## LaScY₂O₆ (space group No. 8)
DFT (PBEsol) results
energy of formation: -3.55 eV/atom

## KFe₂As₂ (space group No. 139)
r2SCAN meta-GGA results
density of states within about 0.4 eV of the Fermi level: 0.634 states/eV per atom
spin polarisation near the Fermi level: -25.32 %
largest spin moment on one atom: 1.408 μB